First-principles data

We ran DFT (LDA) on trigonal ordered Cd₀.₅Zn₀.₅S (space group #156) (+1% isotropic strain within the (0001) plane) and found that its hole effective mass mh* harmonically averaged over directions is 0.348 m_0.